Simulation summary

r2SCAN meta-GGA predicts that the XPS Al 2p signal of RuAl6 (Cmcm, orthorhombic) (reference: aluminium, in space group 225) has a binding energy with respect to EF of 72.83 eV, a core-level binding energy shift of 0.13 eV, an initial-state core-level shift of -0.04 eV and a final-state part of the XPS binding energy shift of 0.17 eV. PBEsol on HSE06 bands + SOC predicts that holes in ferroelectric LiNbO3 (R3c) (remark: The power factor isn't converged with the carriers' mesh of wavevectors; At their thermal speed the carriers would travel less than 0.5 nm between collisions, so transport in bands, which the calculation assumes, doesn't hold) has a phonon cutoff energy of 110 meV. r²SCAN+rVV10 predicts that Sr5Sn2P6 (Pbam, orthorhombic) (T = 600 K) has a cubic force at classical thermal amplitudes (% of harmonic) of 27, a percent of heat-carrying phonon scattering due to four-phonon processes of 11 and an off-diagonal contribution to lattice thermal conductivity in percent of 13. r²SCAN and r²SCAN+rVV10 gives NaClO2·3H2O (P-1, triclinic) an ε(0) of 4.0. r²SCAN + SOC gives Ti2TeSe6 (C2/m, monoclinic) (remark: The undoped crystal's own electrons and holes change the coefficient by 10 μV/K or more up to 10¹⁹ per cm³ at 300 K, up to 10²⁰ at 600 K and up to 10²⁰ at 900 K, and the second set's often at heavier doping and lower temperature too. Those values hang on the gap, and on giving electrons and holes the same relaxation time. r2SCAN usually makes a gap too narrow. HSE06 gives these bands a gap of 0.38 eV) a ni at 300 K of 8e+18 cm⁻³, a ni at 600 K of 4.3e+19 cm⁻³ and a ni at 900 K of 1.2e+20 cm⁻³. HSE06 + SOC predicts that free holes in ammonium aluminum carbonate hydroxide (Pnma, orthorhombic) has an absolute Seebeck coefficient S(T = 900 K) at doping level N = 1e+18 cm⁻³ of 805 μV/K, an absolute Seebeck coefficient S(T = 900 K) at doping level N = 1e+19 cm⁻³ of 607 μV/K, an absolute Seebeck coefficient S(T = 900 K) at doping level N = 1e+20 cm⁻³ of 409 μV/K and an absolute Seebeck coefficient S(T = 900 K) at doping level N = 1e+21 cm⁻³ of 210 μV/K. r2SCAN meta-GGA predicts that Ti8GeSi7 (P-1, triclinic) has an rms displacement of Si along the a axis at 298 K of 0.066 Å, an rms displacement of Si along the b axis at 298 K of 0.066 Å and a 298 K rms displacement ⟨u_c²⟩^(1/2) of silicon atoms of 0.061 Å. r²SCAN + SOC predicts that n-type conduction in Y2ZnPtO6 (P21/c, monoclinic) has an absolute Seebeck coefficient S(T = 900 K) at doping level N = 1e+18 cm⁻³ of -778 μV/K, an absolute Seebeck coefficient S(T = 900 K) at doping level N = 1e+19 cm⁻³ of -580 μV/K, an absolute Seebeck coefficient S(T = 900 K) at doping level N = 1e+20 cm⁻³ of -382 μV/K and an absolute Seebeck coefficient S(T = 900 K) at doping level N = 1e+21 cm⁻³ of -190 μV/K. r²SCAN+rVV10 gives Hg4BeSe5 (I-4, tetragonal) an average phonon wavenumber of 141 cm-1, a θD (from mean phonon frequency) of 271 K, a largest phonon DOS gap of 236 cm-1, a zero-point energy of 26.3 meV per atom and an isochoric specific heat capacity (298 K) of 0.195 J/(g K). r2SCAN meta-GGA predicts that In3AlP4 (P-43m) (remark: signs depend on the cell's orientation) has a 41 component of the linear electro-optic tensor r of -1.87 pm/V. HSE06 + SOC predicts that free holes in β-potassium silanide has an absolute Seebeck coefficient S(T = 300 K) at doping level N = 1e+18 cm⁻³ of 651 μV/K, an absolute Seebeck coefficient S(T = 300 K) at doping level N = 1e+19 cm⁻³ of 453 μV/K, an absolute Seebeck coefficient S(T = 300 K) at doping level N = 1e+20 cm⁻³ of 257 μV/K and an absolute Seebeck coefficient S(T = 300 K) at doping level N = 1e+21 cm⁻³ of 74 μV/K. r2SCAN meta-GGA predicts that L12 Fe3Ga (T = 300 K) has a cubic force at classical thermal amplitudes (% of harmonic) of 13, a percent of heat-carrying phonon scattering due to four-phonon processes of 8 and an off-diagonal contribution to lattice thermal conductivity in percent of 2. HSE06 + SOC gives Tc2P3 (C2/m, monoclinic) an intrinsic Seebeck coefficient at 300 K with DOS scattering of 11 μV/K, an intrinsic Seebeck coefficient at 600 K with DOS scattering of 11 μV/K and an intrinsic Seebeck coefficient at 900 K with DOS scattering of 7 μV/K. r2SCAN meta-GGA gives BaSn2IF5 (Pmma) (remark: has imaginary modes; without LO-TO splitting) a highest optical phonon frequency at Γ of 462 cm-1. r2SCAN meta-GGA gives RbPt2S3 (R-3m, rhombohedral) (T = 300 K) an ω at 50% κph accumulation of 48 cm-1 and an ω at 90% κph accumulation of 170 cm-1. r2SCAN meta-GGA gives TlZnAsO4 (P21, monoclinic) (remark: signs depend on the cell's orientation) an electronic contribution to the Pockels coefficient r22 of -0.90 pm/V, an electronic contribution to the Pockels coefficient r43 of 0.39 pm/V, an electronic contribution to the Pockels coefficient r32 of 0.39 pm/V, an electronic contribution to the Pockels coefficient r52 of -0.04 pm/V, an electronic contribution to the Pockels coefficient r41 of -0.03 pm/V and an electronic contribution to the Pockels coefficient r61 of 0.20 pm/V.